Calculated properties

- a free-standing (101) film of 8 cation layers cut from polar orthorhombic (Pca21) Hf0.5Zr0.5O2, polar axis c, Hf and Zr in alternate planes, with 3 × (O replaced by NH) on each face per 37 Å² cell: HSE06 on r2SCAN+rVV10 geometries (remark: not checked against measurements; it may have no barrier to the lower form; sensitive to the arrangement of H; only metastable; the k-mesh can miss a band edge) ionization potential of the positively poled surface 4.19 eV, depth of the conduction band minimum below the vacuum level of the positive polar face 0.87 eV, calculated band-gap energy (counting any surface states) 3.32 eV